CoNiAl12 (P-1) by BLYP (remark: doubtful: it includes the strain energy of another functional's geometry) => alloy formation enthalpy from the C2/m parent compounds NiAl6 and CoAl6 -0.772 meV atom⁻¹